Calculated properties

[DFT-r2SCAN] TiNb4Rh5 (P4/mmm): real permittivity ε′ at 633 nm = -1.1, dielectric loss factor ε″ at 633 nm wavelength = 35
[DFT-r2SCAN] Y2Pd14B5 (No. 141): real permittivity ε′ at 633 nm = -1.5, dielectric loss factor ε″ at 633 nm wavelength = 22
[DFT-r2SCAN] Mo3Zn3C (Fd-3m): real permittivity ε′ at 633 nm = 2.9, dielectric loss factor ε″ at 633 nm wavelength = 24
[DFT-r2SCAN] HfPtCuAl (No. 216): real permittivity ε′ at 633 nm = -3.9, dielectric loss factor ε″ at 633 nm wavelength = 17